Q: What does transition-state theory on r2SCAN+rVV10 give for the reaction [C4H10O2Si]H* + Ru(EtCp)2 → [C4H10O2Si]Ru(EtCp)* + EtCpH (Ru(EtCp)2 = bis(ethylcyclopentadienyl)ruthenium) at a full inhibitor layer of butyltrihydroxysilane (bound by Si(nBu)(OH)3 + H* → SiC4H11O2* + H2O; 2.8 per nm²) on amorphous SiO2 with 4.1 OH per nm² (1.45 nm² cell, gas at 10 Pa) (remark: not checked against measurements; one patch of a glass that a learned potential made; the slab has a lower form; with estimated vibrations)?
A: The log10 of the net rate per site in s⁻¹, ignoring competing reactions (150 °C) is -19.9, the log10 of the net rate per site in s⁻¹, ignoring competing reactions (250 °C) is -16.0 and the log10 of the net rate per site in s⁻¹, ignoring competing reactions (350 °C) is -13.4.